Calculated properties

[rev-vdW-DF2] (101)-oriented alpha-cristobalite SiO2 with 4.9 Q3 Si-OH surface sites per nm², band of the bend of OH bonded to Hf and Si (one mode per cell) at the reacting site after the step O-HfBr3* + H2O → O-HfBr2(OH)* + HBr (earlier: HfBr4 binds at O-H and loses Br as HBr), 1.6 nm² surface cell (remark: such values missed their lab check in r2SCAN+rVV10; the product may have lower forms): harmonic wavenumber = 955 cm-1